Simulation summary

MoSbF6 in R-3; r2SCANh; net magnetization: 0.38 Bohr magnetons per atom
Nb₂SbO₇F in Cmmm, biaxially strained by +3% in the (001) plane; HSE06; length of lattice vector a: 6.615 Å; lattice parameter b: 11.02 Å; lattice parameter c: 3.783 Å; ρ: 5.282 g/cc; nearest-neighbor distance averaged over all atoms: 1.981 Å; shortest F–neighbor distance in the first coordination shell: 2.184 Å
Pd₂TeSe₆ in P3̄1m; AM05; formation energy per atom: -0.20 eV/atom
Pd₄ScCa₂Ge₃ in P4̄m2; r2SCAN; formation energy per atom: -0.80 eV/atom
AgPt₈ in I4/mmm; HSE12s; near-Fermi-level density of states (DOS, window half-width ≈ 0.2 eV): 0.887 states/eV per atom
TiMnF₆ in P1̄, biaxially strained by -2% in the (010) plane; HSE06; theoretical electronic band gap: 3.41 eV
Al₂NP in Pmn2₁; LDA; theoretical electronic band gap: 0.21 eV
BiAu₃Te₄ in I4/mmm; r2SCAN (remark: doubtful); near-Fermi-level density of states (DOS, window half-width ≈ 0.2 eV): 0.539 states/eV per atom
C₁₂H₁₀Cl₂HgN₂O₄ in P1̄; r2SCAN+D3(BJ)-ATM; theoretical electronic band gap: 2.50 eV
Pt5Au in P4/mmm; PET-OMat-S (machine-learned potential); G_Hill: 38.41 GPa; isotropic Young's modulus in the Voigt–Reuss–Hill (VRH) scheme: 108.8 GPa; second-order elastic constant C11: 290.9 GPa; second-order elastic constant C12: 162.4 GPa; second-order elastic constant C13: 202.1 GPa; second-order elastic constant C33: 241.8 GPa
Y3Mn3Zn2N2 in R-3m; r2SCAN; ρ: 5.754 g/cc; nearest-neighbor distance averaged over all atoms: 2.332 Å; length of lattice vector a: 6.308 Å; lattice parameter c: 29.66 Å; average of the 2 shortest interatomic distances from the Mn site: 2.073 Å
Zr₂HfSiC₄ in P3m1; HSE06; theoretical Eg^dir: 1.681 eV; harmonic mean of the directional hole effective masses: 1.081 m_0
BaSr4Ca in Amm2; optB88-vdW; volume: 53.5 Å^3/atom
Co₄HfSc₃ in Pmmm; BEEF-vdW (remark: doubtful: it includes the strain energy of another functional's geometry); formation energy per atom: -0.39 eV/atom
Fe3Co2Pd in P-3m1; MACE-MPA-0 (machine-learned potential); lowest optical-branch frequency at the BZ center (negative for an imaginary mode): 126.2 cm-1
FeBi₂TiO₆ in R3̄, biaxially strained by +1.5% in the (0001) plane; PBEsol; net magnetization: 0.40 Bohr magnetons per atom